Computed values

When tetragonal BiCa$_2$Ba$_2$AsO [I4mm] is calculated with r²SCAN+rVV10 and r²SCAN, the highest electromechanical coupling k² in the thickness-shear mode is 1.2 %, the largest thin-film piezoelectric coefficient e$_{31}$,f is 0.36 C m⁻² and the max. energy harvesting FoM is 0.71 GPa.

We ran r²SCAN on orthorhombic LaY$_7$O$_{12}$ (lanthanum yttrium oxide) [I2$_1$2$_1$2$_1$] and found that its highest electromechanical coupling k² in the thickness-shear mode is 0.1 %, its largest thin-film piezoelectric coefficient e$_{31}$,f is 0.07 C m⁻² and its max. energy harvesting FoM is 0 GPa.

We ran r²SCAN on KSb4F13 [I-4] and found that its highest electromechanical coupling k² in the thickness-shear mode is 7.5 %, its largest thin-film piezoelectric coefficient e$_{31}$,f is 0.51 C m⁻² and its max. energy harvesting FoM is 1.9 GPa.

When tetragonal DyCrO$_4$ (dysprosium chromate(V)) [I4$_1$22] is calculated with r²SCAN+U and HSE06, the highest electromechanical coupling k² in the thickness-shear mode is 0.1 %, the largest thin-film piezoelectric coefficient e$_{31}$,f is 0.15 C m⁻² and the max. energy harvesting FoM is 0.26 GPa.

When monoclinic Ca$_4$Hf$_4$O$_{11}$ (calcium hafnium oxide) [Pm] is calculated with r²SCAN, the highest electromechanical coupling k² in the thickness-shear mode is 0.7 %, the largest thin-film piezoelectric coefficient e$_{31}$,f is 0.38 C m⁻² and the max. energy harvesting FoM is 0.51 GPa.

We ran r²SCAN+rVV10 and HSE06 on monoclinic CeKSiS$_4$ [P2$_1$] and found that its highest electromechanical coupling k² in the thickness-shear mode is 5.2 %, its largest thin-film piezoelectric coefficient e$_{31}$,f is 0.36 C m⁻² and its max. energy harvesting FoM is 1.5 GPa.

When Mg2Si2As3P [C2] is calculated with r²SCAN, the highest electromechanical coupling k² in the thickness-shear mode is 0.8 %, the largest thin-film piezoelectric coefficient e$_{31}$,f is 0.21 C m⁻² and the max. energy harvesting FoM is 0.5 GPa.

When orthorhombic CoAsS (cobalt arsenic sulfide) [Pca2$_1$] is calculated with r²SCAN, the highest electromechanical coupling k² in the thickness-shear mode is 0.1 %, the largest thin-film piezoelectric coefficient e$_{31}$,f is 0.15 C m⁻² and the max. energy harvesting FoM is 0.1 GPa.

We ran r²SCAN on ferroelectric LN and found that its highest electromechanical coupling k² in the thickness-shear mode is 51.9 %, its largest thin-film piezoelectric coefficient e$_{31}$,f is 4.57 C m⁻² and its max. energy harvesting FoM is 48.3 GPa.

When orthorhombic Sr$_2$SnS$_4$ (strontium tin sulfide) [Ama2] is calculated with r²SCAN+rVV10 and r²SCAN, the highest electromechanical coupling k² in the thickness-shear mode is 15.6 %, the largest thin-film piezoelectric coefficient e$_{31}$,f is 0.77 C m⁻² and the max. energy harvesting FoM is 6.1 GPa.

When tetragonal Zr$_3$GeO$_8$ [I$\bar{4}$2m] is calculated with r²SCAN, the highest electromechanical coupling k² in the thickness-shear mode is 42.8 %, the largest thin-film piezoelectric coefficient e$_{31}$,f is 3.98 C m⁻² and the max. energy harvesting FoM is 56.5 GPa.

When CdSeO4 [Pmn21] is calculated with r²SCAN, the highest electromechanical coupling k² in the thickness-shear mode is 23.5 %, the largest thin-film piezoelectric coefficient e$_{31}$,f is 1.23 C m⁻² and the max. energy harvesting FoM is 21.5 GPa.

We ran r²SCAN+rVV10 and r²SCAN on tetragonal Be(H$_2$PO$_2$)$_2$ (beryllium phosphinate) [P4$_1$2$_1$2] and found that its highest electromechanical coupling k² in the thickness-shear mode is 0.0 %, its largest thin-film piezoelectric coefficient e$_{31}$,f is 0.03 C m⁻² and its max. energy harvesting FoM is 0.02 GPa.

When ZnAlON [Pmc21] is calculated with r²SCAN, the highest electromechanical coupling k² in the thickness-shear mode is 7.3 %, the largest thin-film piezoelectric coefficient e$_{31}$,f is 1.01 C m⁻² and the max. energy harvesting FoM is 13.6 GPa.

We ran r²SCAN+rVV10 and r²SCAN on hexagonal MoTe$_2$ (molybdenum(IV) telluride) [P$\bar{6}$m2] and found that its highest electromechanical coupling k² in the thickness-shear mode is 1.1 %, its largest thin-film piezoelectric coefficient e$_{31}$,f is 0.38 C m⁻² and its max. energy harvesting FoM is 0.8 GPa.

We ran r²SCAN on BaSbAsO6 [P312] and found that its highest electromechanical coupling k² in the thickness-shear mode is 1.2 %, its largest thin-film piezoelectric coefficient e$_{31}$,f is 0.38 C m⁻² and its max. energy harvesting FoM is 1.5 GPa.